DFT results

Task: estimate the r²SCAN result for triclinic NbZnLaBaO₆ (P1, triclinic) (at a temperature of 300 K).
Answer: median free path of the heat carriers 20 nm, κ-weighted median phonon speed 2.9 km/s and median lifetime of the phonons responsible for heat conduction 5.8 ps